rev-vdW-DF2 gives the band of the Mo-C stretch of C bonded to Mo and O (the lower in wavenumber of 2 such; one mode per cell) at the reacting site after the step Mo(CO)6 → Mo(CO)5* + CO on α-cristobalite SiO2(101) with a single-silanol density of 4.9 nm⁻² (1.6 nm² cell) (remark: such values missed their lab check in r2SCAN+rVV10; the product may have lower forms) an ω_harm of 412 cm⁻¹.
r2SCAN+rVV10 predicts that a gain peak (mostly the O-C stretch of CH3 bonded to O) in the infrared difference spectrum (after less before, reacting groups only, field normal to the surface, 20 cm-1 line width) of the step Si-H* + Si(nPr)(OMe)3 → Si-Si(nPr)(OMe)2* + MeOH on H-saturated Si(100)-2×1 (two H per dimer, one on each Si) (1.2 nm² cell) (remark: the product may have lower forms) has an ω_harm of 1077 cm⁻¹.